DFT results

| formula | space group | case | functional | remark | mean phonon-defect scattering rate from the mass change alone (2 THz) [ns⁻¹] | mean phonon-defect scattering rate from the mass change alone (3 THz) [ns⁻¹] | mean phonon-defect scattering rate from the mass change alone (4 THz) [ns⁻¹] | mean phonon-defect scattering rate from the mass change alone (6 THz) [ns⁻¹] | mean phonon-defect scattering rate from the mass change alone (8 THz) [ns⁻¹] | mean phonon-defect scattering rate from the mass change alone (12 THz) [ns⁻¹] |
|---|---|---|---|---|---|---|---|---|---|---|
| 3C-silicon carbide | F-43m, no. 216 | K_C, charge state +3, free-carrier scattering neglected, defect concentration 1 × 10²⁰ cm⁻³ | PBEsol (partly with r²SCAN force constants) + T-matrix and Boltzmann transport | the same calculation in r2SCAN missed its lab check on dopants that give free carriers; from a small supercell, whose images affect the defect strongly | 0.075 | 0.44 | 1.7 | 18 | 58 | 25 |